DFT results

crystal	space group	functional	result
Sr2YCu2MnO7	Ima2	r²SCAN+U	second-order elastic constant C44 69.3 GPa; second-order elastic constant C55 51.3 GPa; second-order elastic constant C66 51.1 GPa
V3Mo6Cr2	C2/m	DFT-r2SCAN	shear modulus μ 103 GPa; elastic modulus (E) 263 GPa; Poisson's ratio σ 0.28; crystallographic density Dx 8.67 g/cc; K 201 GPa; universal anisotropic index 0.39
SnPt₅Mn₂	Pbam, orthorhombic	DFT-r2SCAN	total DOS at the Fermi energy calculated with SOC 0.18 per eV per atom
AlGa₂Ti₄Ge₅	I4̄m2, tetragonal	DFT-r2SCAN	mean Bader basin volume V_Bader of Ti 10.9 Å3; mean Bader basin volume V_Bader of Ga 17.4 Å3; mean Bader basin volume V_Bader of Al 10.9 Å3; mean Bader basin volume V_Bader of Ge 20.3 Å3
Tl₄Ba₃Sb₄	Immm, orthorhombic	r²SCAN+rVV10	Bader partial charge averaged over Ba sites 1.32 e; Bader partial charge averaged over Tl sites -0.02 e; Bader partial charge averaged over Sb sites -0.96 e
CoTlKCl₄	P2₁/m, monoclinic	r²SCAN+U+rVV10	cobalt 3d band centre (filled states only, valence band top at zero) -2.96 eV; occupation n_3p per Cl atom 5.6; chlorine 3p band centre (filled states only, valence band top at zero) -1.93 eV
TlTiO₅P	Pnna, orthorhombic	DFT-r2SCAN	minimum phosphorus–oxygen bond distance d_min 1.53 angstrom; minimum titanium–oxygen bond distance d_min 1.81 angstrom; minimum thallium–oxygen bond distance d_min 2.64 angstrom
CsCl-type UAs	-	DFT-r2SCAN	plasma frequency 1.41 eV; Fermi velocity vF (rms) 3.11 ×10⁵ m/s; bulk resistivity × electron mean free path 84.4 ×10⁻¹⁶ Ω m²; spin polarization of the current 10 %
Na2LiPaSe4	P2/m	r²SCAN+rVV10 shifted to the HSE06 gap	calculated onset–gap separation (E_onset − E_gap) 0.21 eV; direct optical absorption onset E_onset at 10 μm⁻¹ 2.60 eV; α_direct at λ = 589 nm 0.00 per μm; ideal solar cell efficiency for a 0.5 μm thick absorber with direct absorption only 13.5 %
NiCa₃Sr	Pm3̄m, cubic	DFT-r2SCAN	imaginary dielectric function ε2 (interband only) at 3 eV 2.9; imaginary dielectric function ε2 (interband only) at 5 eV 1.4
SnY₂S₄	C2/m, monoclinic	r²SCAN+rVV10	ΔHf -1.79 eV per atom
Rh₃DyC	Pm3̄m, cubic	DFT-r2SCAN	R at λ = 450 nm 52 %; R at λ = 550 nm 55 %; R at λ = 633 nm 50 %; R at λ = 650 nm 49 %
MnAsSe4	C2/m	r²SCAN+rVV10	net spin moment 0.40 Bohr magnetons per atom
AlCr₅	Cmmm, orthorhombic	r²SCAN shifted to the HSE06 gap	na(589 nm) 3.98; refractive index along the b axis at 589 nm 3.67; real part of the refractive index for E ∥ c at 589 nm 3.66
Ga₂CuRhLa	I4̄m2, tetragonal	DFT-r2SCAN	optical dielectric constant (real part, 633 nm) -5.0; ε2 at 633 nm 12
VMgSi₂O₆	C2/c, monoclinic	r²SCAN+U	principal EFG component Vzz at the Mg site -2.50 ×10²¹ V/m²; Mg-site field-gradient asymmetry parameter 0.08; magnitude of the Mg quadrupole coupling constant 12.0 MHz; highest zero-field quadrupole resonance frequency of the Mg nuclei 3.61 MHz; principal EFG component Vzz at the V site 0.73 ×10²¹ V/m²; V-site field-gradient asymmetry parameter 0.07